The (0001) surface of MoN2 in P-6m2 was studied in r²SCAN, where its WF equals 6.73 eV.

Within r2SCAN+U, FeRhO₃ in Pna2₁ is found to have a volume per atom of 10.0 Å³ per atom.

In the lab, HBO2 (I, cubic, P-43n) shows a density of 2.486 g/cm³. Within r2SCAN+rVV10, HBO2 in Pna21 is found to have a ρ_calc of 2.70 g/cc and a cohesive energy per atom of 5.58 eV atom⁻¹.

BaZrWN₄ in P2₁/m was studied in r²SCAN, where its volume per atom equals 17.4 Å³ per atom.

Sc₂Rh in P4/mmm was studied in r²SCAN (remark: the magnetic order is undecided), where its maximum magnetic moment on an individual atom equals 0.70 μB, its μ_0M equals 0.20 T, its magnitude of the spin polarization at the Fermi level equals 44 % and its magnetic energy difference ΔE = E_other − E_FM (lowest-energy other order) equals 0.7 meV per magnetic atom.

Within r2SCAN+rVV10, the (001) surface plane of HgBeSe₂ in I4̄2d is found to have a surface energy per unit area of 0.57 J m-2.

Within r²SCAN, Ba₂GeO₃ in P2₁/c is found to have a ρ_calc of 5.51 g/cc, an energy above the convex hull of competing phases of 58 meV/atom and a cohesive energy per atom of 5.22 eV atom⁻¹.

Within r²SCAN, TaRh₃Ge₃ in P6₃/mmc is found to have an enthalpy of formation of -0.19 eV atom⁻¹.